Relaxed structures from a DFT study of the reaction MoO2I2* + H* → MoO2I* + HI* on Mo(321) precovered with 10.8 H per nm²

They can include metastable forms and reference structures, such as a clean host or a free molecule. Learned potentials proposed many of the starting structures, and made any amorphous part.

A slab (H12Mo66), relaxed in rev-vdW-DF2 with the first 30 atoms held:
78
Lattice="9.9571 0 0 -1.9914 11.1768 0 0 0 25" pbc="T T F"
Mo 0 0 6
Mo 7.966 1.863 6
Mo 5.974 3.726 6
Mo 3.983 5.588 6
Mo 1.991 7.451 6
Mo 0 9.314 6
Mo 2.987 0.532 6.841
Mo 0.996 2.395 6.841
Mo 8.961 4.258 6.841
Mo 6.97 6.121 6.841
Mo 4.978 7.983 6.841
Mo 2.987 9.846 6.841
Mo 5.974 1.065 7.683
Mo 3.983 2.927 7.683
Mo 1.991 4.79 7.683
Mo 0 6.653 7.683
Mo 7.966 8.516 7.683
Mo 5.974 10.379 7.683
Mo 8.961 1.597 8.525
Mo 6.97 3.46 8.525
Mo 4.978 5.322 8.525
Mo 2.987 7.185 8.525
Mo 0.996 9.048 8.525
Mo -0.996 10.911 8.525
Mo 3.983 0.266 9.366
Mo 1.991 2.129 9.366
Mo 0 3.992 9.366
Mo 7.966 5.854 9.366
Mo 5.974 7.717 9.366
Mo 3.983 9.58 9.366
Mo 6.99 0.801 10.232
Mo 5.002 2.665 10.237
Mo 3.017 4.523 10.222
Mo 1.018 6.386 10.21
Mo -0.988 8.253 10.205
Mo 6.98 10.117 10.212
Mo 2.018 8.765 11.041
Mo 0.034 1.309 11.061
Mo 8.011 3.174 11.07
Mo 6.016 5.037 11.07
Mo 4.02 6.902 11.059
Mo 0.026 10.63 11.053
Mo 3 1.863 11.882
Mo 1.021 3.718 11.903
Mo -0.972 5.593 11.896
Mo 6.978 7.457 11.877
Mo 4.984 9.319 11.876
Mo 2.994 11.166 11.878
Mo 1.987 6.088 12.749
Mo -0.002 7.937 12.741
Mo 7.961 0.465 12.781
Mo 5.973 2.346 12.792
Mo 3.969 4.241 12.818
Mo 7.939 9.781 12.773
Mo 1.005 1.036 13.536
Mo 8.958 2.959 13.541
Mo 6.986 4.865 13.506
Mo 4.973 6.75 13.475
Mo 2.939 8.519 13.455
Mo 0.983 10.322 13.466
H 6.909 1.203 14.184
H 9.173 1.158 14.252
Mo 3.911 1.52 14.306
H 7.115 3.179 14.325
Mo 1.875 3.439 14.288
H 5.177 5.014 14.257
Mo -0.063 5.352 14.266
Mo 7.92 7.184 14.328
Mo 5.904 9.008 14.339
H -0.867 10.442 14.273
Mo 3.834 10.821 14.345
H 3.74 3.452 14.678
H 2.074 1.708 15.135
H 0.121 3.654 15.162
H -0.9 6.375 15.611
H 7.011 8.178 15.649
H 4.957 10.003 15.644
H 4.853 0.568 15.659
